DFT results

The reaction [C2H3O2]* + Ru(PhEt)(Et-chd) → [C2H3O2]Ru(PhEt)* + Et-chd (Ru(PhEt)(Et-chd) = (1-ethyl-1,4-cyclohexadiene)(ethylbenzene)ruthenium) at a full inhibitor layer of acetic acid (bound by AcOH + OH* → C2H3O2* + H2O; 3.4 per nm²), less one molecule per cell, on a-SiO₂ (4.1 OH/nm²) (1.45 nm² cell) was studied in r2SCAN+rVV10 (remark: not checked against measurements; from a constrained structure, not a true saddle; one patch of a glass that a learned potential made; the products lie above the transition state; the slab has a lower form), where its transition-state energy (relative to the separated reactants) equals 1.62 eV.